K on Ta's site in amorphous Ta40W35Si25, mean over sites by PBEsol on r²SCAN geometries (remark: not checked against measurements; a learned potential made the glass; only 2 sites gave a value) → substitution energy relative to bulk K and bulk Ta 5.63 eV
H in place of one Si atom in the top plane of the Si-terminated ZrSi2(021) surface, axes c < a < b, H sits at the side of the vacancy, whose formation is included by r²SCAN+rVV10 on rescaled rev-vdW-DF2 geometries (remark: the same calculation in rev-vdW-DF2 missed its lab check on pure metals) → E$_{f}$(H_Si) with μ_H = ½ E(H$_{2}$, g) and μ_Si from bulk Si -0.18 eV, segregation energy E$_{seg}$ with respect to the same type of site at a depth of 5.6 Å (negative if this site is favoured) -1.70 eV
Ir placed in a single Ti vacancy 1.3 Å below the γ-TiAl(110) surface with Al termination, 4-atom cell indexing by rev-vdW-DF2 (remark: this method missed its lab check on pure metals) → Ir_Ti defect formation energy with chemical potentials from solid Ir and solid Ti -1.00 eV, segregation energy E$_{seg}$ with respect to the same type of site at a depth of 4.2 Å (negative if this site is favoured) -0.52 eV
Pt in place of one Ti atom 3.8 Å below the Si/Ti-terminated Ti5Si3(0001) surface by r²SCAN+rVV10 on rescaled rev-vdW-DF2 geometries (remark: the same calculation in rev-vdW-DF2 missed its lab check on pure metals; the slab may have a lower magnetic state) → Pt_Ti defect formation energy with chemical potentials from solid Pt and solid Ti 0.13 eV
Zn on W's site in amorphous W2C, mean over sites by PBEsol on r²SCAN geometries (remark: not checked against measurements; a learned potential made the glass) → substitution energy relative to bulk Zn and bulk W 0.79 eV
Ir substituting for one Ru atom in the outermost plane of stepped Ru(10$\bar{1}$5) by rev-vdW-DF2 (remark: this method missed its lab check on pure metals) → Ir_Ru defect formation energy with chemical potentials from solid Ir and solid Ru -0.30 eV, segregation energy E$_{seg}$ with respect to the same type of site at a depth of 3.9 Å (negative if this site is favoured) -0.09 eV
substitutional Rh at a lattice site 0.7 Å below the stepped Ir(211) surface by RPBE on rescaled rev-vdW-DF2 geometries (remark: the same calculation in rev-vdW-DF2 missed its lab check on pure metals) → Rh_Ir defect formation energy with chemical potentials from solid Rh and solid Ir -0.09 eV, segregation energy E$_{seg}$ with respect to the same type of site at a depth of 4.6 Å (negative if this site is favoured) -0.02 eV
Ir in place of one Rh atom 1.2 Å below the Rh(110) surface by r²SCAN+rVV10 on rescaled rev-vdW-DF2 geometries (remark: the same calculation in rev-vdW-DF2 missed its lab check on pure metals) → Ir_Rh defect formation energy with chemical potentials from solid Ir and solid Rh -0.12 eV, segregation energy E$_{seg}$ with respect to the same type of site at a depth of 5.2 Å (negative if this site is favoured) -0.07 eV
Sb substituted at the Mo position in non-crystalline Mo$_{2}$C, arithmetic mean over sites by r2SCAN (remark: not checked against measurements; a learned potential made the glass) → substitution energy relative to bulk Sb and bulk Mo 1.55 eV
Br in place of one Si atom 5.4 Å below the Si-terminated C49-TiSi2(021) surface, axes a < c < b by rev-vdW-DF2 (remark: this method missed its lab check on pure metals; the real surface would probably be partly covered by its own adatoms) → Br_Si defect formation energy with chemical potentials fixed by gas-phase HBr minus ½ H$_{2}$ for Br and the elemental solid for Si 2.74 eV
Nb substituting for one Cu atom at a depth of 3.7 Å in Cu(110) by rev-vdW-DF2 (remark: this method missed its lab check on pure metals) → Nb_Cu defect formation energy with chemical potentials from solid Nb and solid Cu 1.17 eV
W substituted at the Ta position in non-crystalline Ta$_{39}$Al$_{14}$N$_{47}$, arithmetic mean over sites by RPBE on r²SCAN geometries (remark: not checked against measurements; a learned potential made the glass) → substitution energy relative to bulk W and bulk Ta 1.48 eV
substitutional Zr at the Co site 4.1 Å below the Al/Co-terminated CoAl(110) surface by rev-vdW-DF2 (remark: this method missed its lab check on pure metals) → reaction energy for substituting Zr for Co, consuming solid Zr and forming ferromagnetic solid Co 2.77 eV
Ge substituted at the Ru position in non-crystalline Ru$_{50}$Zr$_{50}$, arithmetic mean over sites by r2SCAN (remark: not checked against measurements; a learned potential made the glass) → substitution energy relative to bulk Ge and bulk Ru -0.85 eV
substitutional Ir at a lattice site 2.3 Å below the stepped Mo(321) surface by BEEF-vdW on rescaled rev-vdW-DF2 geometries (remark: the same calculation in rev-vdW-DF2 missed its lab check on pure metals) → Ir_Mo defect formation energy with chemical potentials from solid Ir and solid Mo 0.62 eV, segregation energy E$_{seg}$ with respect to the same type of site at a depth of 4.0 Å (negative if this site is favoured) 0.37 eV
Be on Mo's site in amorphous MoN, mean over sites by RPBE on r²SCAN geometries (remark: not checked against measurements; a learned potential made the glass) → substitution energy relative to bulk Be and bulk Mo 0.03 eV